Calculated properties

crystal	space group	case	functional	remark	result
ordered Sn0.2Si0.8	Cm	(010) plane strained biaxially by +0.5%	GLLB-SC	-	electron effective mass m* 0.26 m_e
MgF2	Imma	relaxed from Imma	PET-MAD-S 1.6 (machine-learned potential)	-	total energy with respect to the rutile-type structure 160.3 meV per atom
ordered Hf0.5Zr0.5O2	R-3m	P = 4.5 GPa	MACE-MPA-0 (machine-learned potential)	-	atomic volume 11 Å^3/atom
SiSSe	I212121	-	MACE-MPA-0 (machine-learned potential)	-	formation energy -0.5 eV atom⁻¹
CuZrWO6	P42nm	-1% biaxial strain in the (110) plane	DFT (PBEsol)	-	out-of-plane strain normal to (110) 0.685 %
PbSi2N4	Imma	-	PBE0	-	computed bandgap 2.0 eV
ordered WS1.25Se0.75	Cm	-	HSE06@PBE	-	computed bandgap 1.3 eV
BaPbW2O8	I-4	-	PET-MAD-S 1.6 (machine-learned potential)	-	lowest zone-center optical phonon frequency (negative if imaginary) 37.43 cm-1
Au4NBr	P-43m	-	DFT (PBEsol)	-	crystallographic density Dx 11.07 g/cc; mean nearest-neighbor separation 2.059 Å; unit-cell parameter a 5.096 Å; mean first-shell distance at the Au site 1.986 Å
GaVC2	P3m1	-2.25% uniaxial strain along [0001], other dimensions held	DFT (PBE)	doubtful	energy difference ΔE with respect to the unstrained lattice 5.155 meV per atom
Na3GdBr6	R3	-	HSEsol	-	magnetic moment 0.7 μ_B/atom
ordered Ge0.5Si5.5C	R3m	(0001) plane strained biaxially by +2.4%	DFT (PBE)	-	density of electronic states g(E) within roughly 0.4 eV on either side of the Fermi level 0.071 states/eV per atom